orthorhombic Pd<sub>2</sub>Pt<sub>2</sub>La<sub>3</sub>Ge<sub>4</sub> (space group Immm)
functional: r²SCAN
cell length a: 4.305 Å
b-axis lattice constant: 4.367 Å
c lattice constant: 25.02 Å

rhombohedral Ti<sub>4</sub>Ba<sub>3</sub>O<sub>9</sub> (space group R-3m), Cs on the Ba site (Cs<sub>Ba</sub>) (12-fold site), 1 in 6
functional: PBEsol
electronic DOS in a window of about ±0.4 eV centered on the Fermi energy: 0.453 states/eV per atom
spin polarisation in the vicinity of the Fermi level: 15.45 %
net spin magnetic moment per cell: 4.304 Bohr magnetons
maximum spin magnetic moment on a single atom: 0.469 Bohr magnetons

tetragonal WTa<sub>3</sub> (space group P4/mmm), neutral Ta vacancy (V<sub>Ta</sub>) (next to 8 Ta), 32-atom cell
functional: r²SCAN
electronic DOS in a window of about ±0.4 eV centered on the Fermi energy: 0.990 states/eV per atom

rhombohedral Al<sub>2</sub>Ag<sub>2</sub>Co (11-20) (space group R3m), 5.6 Å film
functional: EAM (force field)
surface formation energy: 1.21 J/m²

Cu<sub>2</sub>IrMg<sub>4</sub>, (0001)-cut slab, about 14 Å thick (on the ordered crystal's own axes), with In for the outermost Mg
functional: optB88-vdW
electronic DOS in a window of about ±0.2 eV centered on the Fermi energy: 0.447 states/eV per atom

orthorhombic AlGa<sub>3</sub>P<sub>2</sub>Sb<sub>2</sub> (space group Pmm2)
functional: SCAN
calculated width of the largest electronic gap close to E<sub>F</sub>: 0.434 eV
calculated occupied-unoccupied gap: 0.434 eV

tetragonal Sc<sub>5</sub>SiSe<sub>4</sub> (100) (space group I4/m), 8.6 Å film
functional: optB88-vdW
remark: doubtful: it includes the strain energy of another functional's geometry
surface formation energy: 1.07 J/m²

monoclinic Nb<sub>2</sub>TaSe<sub>6</sub>H<sub>3</sub> (space group Cm)
functional: rVV10
m<sub>h</sub>* (harmonic average over directions): 1.627 mₑ
VRH shear modulus G: 30.64 GPa
E<sub>VRH</sub>: 77.02 GPa
Γ-point frequency of the computational cell's topmost phonon branch: 1216 cm^-1
ΔE<sub>mix</sub> vs. R3m TaSe<sub>2</sub>H and R3m NbSe<sub>2</sub>H: -0.712 meV/atom
Poisson's ratio (Hill): 0.257

triclinic MoW<sub>4</sub>Ge<sub>5</sub>Si<sub>5</sub> (space group P1), As on the Ge site (As<sub>Ge</sub>) (next to 2 Ge, 3 Si and 5 W), 1 in 10
functional: PET-MAD-S 1.6 (machine-learned potential)
substitution energy: 0.23 eV

trigonal SnLiCsCl<sub>6</sub> (11-20) (space group P312), 6.5 Å film
functional: HSE06
calculated smallest direct gap: 4.496 eV

orthorhombic SnAl<sub>2</sub>LaSi (space group Cmcm)
functional: r²SCAN
V/N: 22.2 A^3/atom

hexagonal Zn<sub>3</sub>Pd<sub>5</sub>Sr<sub>4</sub> (space group P-6m2), In on the Zn site (In<sub>Zn</sub>) (site 2 of 2), 1 in 9
functional: OFR2
electronic DOS in a window of about ±0.4 eV centered on the Fermi energy: 0.407 states/eV per atom

Ga<sub>2</sub>ZnPt<sub>2</sub>, (100)-cut slab, about 14 Å thick (on the ordered crystal's own axes), with In for the outermost Ga
functional: HISS
electronic DOS in a window of about ±0.2 eV centered on the Fermi energy: 0.281 states/eV per atom

V3P (space group I-4), (100) surface, 11.6 Å film
functional: r²SCAN
nearest-neighbor distance averaged over all atoms: 2.319 Å
film thickness measured between the outermost atomic centers: 10.56 Å
shortest interatomic distance: 2.162 Å

monoclinic Ge<sub>2</sub>SeTe (space group Cm), As on the Te site (As<sub>Te</sub>) (site 2 of 2), 12.5% As
functional: r²SCAN
cell length a: 7.624 Å
b-axis lattice constant: 4.000 Å
c lattice constant: 13.63 Å
average nearest-neighbor distance at the 6-coordinate dopant site: 2.839 Å
volumetric strain based on volume per atom: -2.495 %

BaIn2Ga (space group Amm2)
functional: PBEsol
ΔE<sub>f</sub>: -0.39 eV per atom